DFT results

With r2SCAN, we obtain for an O atom (of a hydroxyl; neighbours Zn at 1.96 Å (which has 4 O), Zn at 2.00 Å (4 O), Zn at 2.21 Å (5 O); H at 0.976 Å; 0.98 Å from the defect) at interstitial H (charge -1; as a hydroxyl; nearest metals Zn at 2.3 Å, Zn at 2.5 Å, Zn at 2.5 Å, Zn at 2.5 Å and In at 2.8 Å) in amorphous indium-zinc oxide (1:5 In:Zn) (remark: not checked against measurements; a learned potential made the glass; it may ionize in a larger cell; metals trap two of the electrons, and in HSE06 such forms are almost never as stable as charge +1; includes a lasting rearrangement of the glass; without the cell's charged background, about 0.2 eV higher per unit of positive charge; with the core hole its sign may differ) an initial-state O 1s binding-energy shift (relative to its element's mean in the defect-free film) of 0.61 eV and an initial-state O 1s binding-energy shift (relative to the same atom without the defect) of 0.39 eV. Calculations on an O atom (bonded to 4 In; 3.41 Å from the defect) at an O vacancy (charge 0; the missing O was bonded to 4 In; nearest metals In at 1.6 Å, In at 1.9 Å, In at 2.0 Å, In at 2.7 Å and In at 3.6 Å) in a-In–Ga–Zn–O with cation ratio In:Ga:Zn = 4:1:1 with r2SCAN (remark: not checked against measurements; a learned potential made the glass; with the core hole its sign may differ) yield an initial-state O 1s binding-energy shift (relative to its element's mean in the defect-free film) of -0.05 eV and an initial-state O 1s binding-energy shift (relative to the same atom without the defect) of -0.19 eV. Calculations on an O atom (bonded to 3 Ga; 2.72 Å from the defect) at interstitial H (charge -1; as H on metal; nearest metals Ga at 1.5 Å, Ga at 2.5 Å, Ga at 3.0 Å, Ga at 3.1 Å and Ga at 3.3 Å) in amorphous In-Ga oxide (In:Ga = 1:2) with r2SCAN (remark: not checked against measurements; a learned potential made the glass; usually not the lowest form at this charge; without the cell's charged background, about 0.2 eV higher per unit of positive charge; with the core hole its sign may differ) yield an initial-state O 1s binding-energy shift (relative to its element's mean in the defect-free film) of 0.08 eV and an initial-state O 1s binding-energy shift (relative to the same atom without the defect) of -0.13 eV. Calculations on an O atom (bonded to 2 In, 1 Ga and 1 Zn; 3.09 Å from the defect) at an O vacancy holding two H (charge 0; as two H on metals; the missing O was bonded to 1 In, 1 Ga and 1 Zn; nearest metals Zn at 2.1 Å, Ga at 2.2 Å, In at 2.6 Å, Ga at 2.8 Å and Zn at 3.1 Å) in a-In–Ga–Zn–O with cation ratio In:Ga:Zn = 1:4:1 with r2SCAN (remark: not checked against measurements; a learned potential made the glass; with the core hole its sign may differ) yield an initial-state O 1s binding-energy shift (relative to its element's mean in the defect-free film) of -0.05 eV and an initial-state O 1s binding-energy shift (relative to the same atom without the defect) of -0.08 eV. With r2SCAN, we obtain for an O atom (bonded to 3 In and 1 Zn; to 3 In without the defect; 3.56 Å from the defect) at an O vacancy (charge +2; the missing O was bonded to 4 In; nearest metals In at 1.7 Å, In at 2.5 Å, In at 2.7 Å, In at 2.7 Å and Zn at 3.5 Å) in amorphous indium-zinc oxide (1:1 In:Zn) (remark: not checked against measurements; a learned potential made the glass; the structure isn't a minimum in HSE06; without the cell's charged background, about 0.2 eV higher per unit of positive charge; with the core hole its sign may differ) an initial-state O 1s binding-energy shift (relative to its element's mean in the defect-free film) of 0.25 eV and an initial-state O 1s binding-energy shift (relative to the same atom without the defect) of 0.32 eV. Calculations on an O atom (bonded to 2 Ga and 1 Zn; 3.31 Å from the defect) at an O vacancy (charge 0; the missing O was bonded to 3 Ga; nearest metals Ga at 1.6 Å, Ga at 1.7 Å, Ga at 2.1 Å, Zn at 2.8 Å and Ga at 3.0 Å) in amorphous gallium-zinc oxide (5:1 Ga:Zn) with r2SCAN (remark: not checked against measurements; a learned potential made the glass; with the core hole its sign may differ) yield an initial-state O 1s binding-energy shift (relative to its element's mean in the defect-free film) of -0.39 eV and an initial-state O 1s binding-energy shift (relative to the same atom without the defect) of -0.19 eV. Calculations on an O atom (bonded to 4 Zn; 3.72 Å from the defect) at an O vacancy (charge +2; the missing O was bonded to 1 In and 3 Zn; nearest metals Zn at 1.9 Å, Zn at 2.4 Å, Zn at 2.4 Å, In at 2.6 Å and Zn at 3.1 Å) in a-In–Ga–Zn–O with cation ratio In:Ga:Zn = 2:1:2 with r2SCAN (remark: not checked against measurements; a learned potential made the glass; without the cell's charged background, about 0.2 eV higher per unit of positive charge; with the core hole its sign may differ) yield an initial-state O 1s binding-energy shift (relative to its element's mean in the defect-free film) of 0.08 eV and an initial-state O 1s binding-energy shift (relative to the same atom without the defect) of -0.07 eV. Calculations on an O atom (bonded to 1 In and 3 Zn; 3.69 Å from the defect) at interstitial H (charge -1; as a hydroxyl; nearest metals Zn at 2.3 Å, Zn at 2.7 Å, Zn at 2.7 Å, Ga at 2.8 Å and In at 2.8 Å) in a-In–Ga–Zn–O with cation ratio In:Ga:Zn = 1:1:4 with r2SCAN (remark: not checked against measurements; a learned potential made the glass; metals trap two of the electrons, and in HSE06 such forms are almost never as stable as charge +1; includes a lasting rearrangement of the glass; without the cell's charged background, about 0.2 eV higher per unit of positive charge; with the core hole its sign may differ) yield an initial-state O 1s binding-energy shift (relative to its element's mean in the defect-free film) of 0.18 eV and an initial-state O 1s binding-energy shift (relative to the same atom without the defect) of -0.05 eV.